Compound  Space group  System  Method  Theoretical electronic gap between occupied and empty levels [eV]
ordered Sn0.25Ge0.125Si0.625  No. 35  neutral Si_Sn, supercell size: 32 atoms  DFT (PBEsol)  0.189
In3Al2AsSb4  No. 8  neutral In_Al (next to 4 Sb), supercell size: 30 atoms  DFT (PBE)  0.000